Calculated properties

According to r²SCAN+rVV10, a 2-atom Zn nanocluster on the clean (101̄0) face of wurtzite-type ZnO (lowest-energy non-flat-lying structure) has a shortest Zn-Zn distance in the cluster of 2.57 Å, a shortest adsorbate–O(surface) distance of 2.00 Å, a cluster net charge from Bader analysis of 0.40 e, a cluster net spin magnetic moment from Hirshfeld analysis of 0.0 μB and an E_adh (vs. isolated cluster at its as-adsorbed geometry, positive if bound) of 1.53 eV. At the GGA-PBEsol level, Zn_3 on bare β-Mo₂N-type tetragonal W₂N(001) (lowest-energy structure lying parallel to the surface) (remark: the surface is metastable, as it has a lower form) shows a shortest Zn-Zn distance in the cluster of 2.78 Å, a shortest adsorbate–N(surface) distance of 2.11 Å, a cluster net charge from Bader analysis of -0.14 e, a cluster net spin magnetic moment from Hirshfeld analysis of 0.0 μB and an E_adh (vs. isolated cluster at its as-adsorbed geometry, positive if bound) of 5.44 eV. At the r²SCAN+rVV10 level, a 3-atom zinc nucleus on the clean GaN(101̄0) surface (lowest-energy non-flat-lying structure) shows a shortest Zn-Zn distance in the cluster of 2.49 Å, a shortest adsorbate–N(surface) distance of 2.02 Å, a cluster net charge from Bader analysis of 0.63 e, a cluster net spin magnetic moment from Hirshfeld analysis of 0.0 μB and an E_adh (vs. isolated cluster at its as-adsorbed geometry, positive if bound) of 2.95 eV. At the r²SCAN+rVV10 level, Zn 6-mer on clean Si(100) reconstructed p(2×2) with buckled dimers (lowest-energy structure lying parallel to the surface) shows a shortest Zn-Zn distance in the cluster of 2.41 Å, a shortest adsorbate–Si(surface) distance of 2.36 Å, a cluster net charge from Bader analysis of 0.92 e, a cluster net spin magnetic moment from Hirshfeld analysis of 0.0 μB and an E_adh (vs. isolated cluster at its as-adsorbed geometry, positive if bound) of 9.85 eV.